TaVGa (space group Imma, #74) by r2SCAN meta-GGA => unit cell dimension a 4.945 Å, b 5.049 Å, unit-cell edge length c 7.255 Å, density ρ 11.06 g/cm^3, mean distance to the closest neighbouring atom 2.639 Å
Mg₂ScCu (space group P4mm, #99) by r2SCAN meta-GGA => unit cell dimension a 3.164 Å, unit-cell edge length c 7.824 Å, density ρ 3.331 g/cm^3, mean distance to the closest neighbouring atom 2.846 Å
PtPdAgIn (space group Pmmm, #47) by r2SCAN meta-GGA => unit cell dimension a 3.826 Å, b 4.140 Å, unit-cell edge length c 4.197 Å, density ρ 13.09 g/cm^3, mean distance to the closest neighbouring atom 2.819 Å
Sr₂Ir₂AlSi (space group P4mm, #99), biaxial ε∥ = -3%, (001) plane by r2SCAN meta-GGA => unit cell dimension a 4.128 Å, unit-cell edge length c 8.491 Å, density ρ 7.055 g/cm^3, mean distance to the closest neighbouring atom 2.665 Å, distance from iridium to the closest atom in its first coordination shell 2.358 Å, longest Ir–neighbour distance in the first coordination sphere 2.445 Å